DFT results

r2SCAN+rVV10 run on Cl₂ adsorbate on a bare m-HfO₂(1̄11) slab, coverage 0.76 × 10¹⁴ cm⁻², molecular state (remark: at best metastable, as a reacted form is lower in r2SCAN+rVV10) finished: deformation energy of the surface = 0.10 eV, adsorbate deformation energy = 0.05 eV, interaction energy between the distorted adsorbate and distorted surface = -0.91 eV, non-local dispersion part of the adsorption energy = -0.25 eV, ΔZPE_ads = 0.02 eV, highest harmonic ν̃ of the adsorbate = 415 cm-1
r2SCAN+rVV10 run on AsH₃/Si(100)-(2×1)-H (one H bonded to each dimer atom), coverage 0.85 × 10¹⁴ cm⁻², molecular state finished: deformation energy of the surface = 0.00 eV, adsorbate deformation energy = 0.00 eV, interaction energy between the distorted adsorbate and distorted surface = -0.18 eV, non-local dispersion part of the adsorption energy = -0.14 eV, ΔZPE_ads = 0.03 eV, highest harmonic ν̃ of the adsorbate = 2191 cm-1